Calculated properties

crystal	space group	system	theory	remark	result
MoSi3C4 (11-20)	P3m1	6.2 Å film	revPBE	-	conduction band minimum below the vacuum level 4.3 eV
NiCoFe	Imm2	-	PBE	doubtful: it includes the strain energy of another functional's geometry	formation energy per atom 0.0 eV atom⁻¹